Computed values

clean Mo(110) compared with amorphous SiO2 with an OH density of 4.1 nm⁻², initial uptake of (1-ethyl-1,4-cyclohexadiene)(ethylbenzene)ruthenium with no inhibitor, P_prec = 10 Pa; transition-state theory on optB88-vdW//r2SCAN+rVV10 (no better than guessing on published processes) (remark: r2SCAN+rVV10 missed its lab check on sticking probabilities; first steps on ideal surfaces, not a film's selectivity; one patch of a glass that a learned potential made; the limits are for a further step that takes 1 s or no time; the reference surface relaxed to a lower form; the slab has a lower form; this approach missed its lab check on selectivity; uptake on Mo(110) may be too high; uptake on SiO2 is rough); lower bound on log10(r_uptake on Mo(110) / r_uptake on SiO2) at 250 °C: 0.0; lower bound on log10(r_uptake on Mo(110) / r_uptake on SiO2) at 350 °C: 0.0; upper limit of log10 of the uptake rate on Mo(110) over that on SiO2 at 250 °C: 4.6; upper limit of log10 of the uptake rate on Mo(110) over that on SiO2 at 350 °C: 5.8